Q: What does r²SCAN give for Hf4TiN4 [I4/m]?
A: The heat of formation is -1.71 eV per atom.

Q: What does r2SCAN+rVV10 give for TeO3 [R-3c, #167]?
A: The rigidity modulus is 117 GPa and the Young's modulus is 265 GPa.

Task: estimate the r²SCAN result for K2Al2Sb2O7 [P-3m1].
Answer: calculated E_gap 3.85 eV

Q: What does r²SCAN give for the (001) surface of RaSiO3 [P-1]?
A: The γ_surf is 0.35 J/m^2.

Task: estimate the r²SCAN result for ZrIrAs [Pnma, #62].
Answer: bulk modulus K 207 GPa

Task: estimate the r²SCAN result for ternary skutterudite Co2Sn3Se3.
Answer: rigidity modulus 61 GPa and Young's modulus 150 GPa

Task: estimate the r²SCAN result for the CuPdS2 (111) surface [Pmna, #53].
Answer: γ_surf 0.67 J/m^2

Q: What does diffusion Monte Carlo on cohesion (with LDA's fixed nodes) give for Li2Te [P6_3/mmc, #194]?
A: The E_coh (DMC) is 3.00 eV per atom.
Experiment gives Li2Te (Fm-3m) a cohesive energy of 2.97 eV per atom (heats of formation).

Q: What does HSE06 give for Er2S3 [Pnma, #62] (remark: 4f levels left out)?
A: The calculated direct gap E_g^dir is 1.38 eV.
When Er2S3 (monoclinic, P21/m) is measured, the band gap is 2.58 eV (single crystal).

Task: estimate the r2SCAN+rVV10 result for AgCdAlTe3 [Cc].
Answer: bulk modulus K 46 GPa

Q: What does HSEsol give for K2SnTe4 [P2_1/c, #14]?
A: The calculated E_gap is 1.64 eV.

Q: What does r2SCAN+U give for Ca2Fe7O11 [C2/m, #12]?
A: The maximum on-site magnetic moment is 3.88 μB, the μ_0M is 0.00 T and the lowest energy among non-FM spin configurations, referenced to FM is -89 meV per magnetic atom.

Task: estimate the r2SCAN+rVV10 result for the Al2SiS (110) surface [I-42d, #122].
Answer: ionisation energy 5.34 eV

Task: estimate the r²SCAN result for the LiCaBi (110) surface [F-43m, #216].
Answer: ionisation energy 4.04 eV

Q: What does r²SCAN give for SrO3 [Aea2, #41]?
A: The rigidity modulus is 20 GPa and the Young's modulus is 54 GPa.

Q: What does r²SCAN give for the TiRu3Be8 (10-10) surface [P3m1, #156]?
A: The γ_surf is 2.69 J/m^2.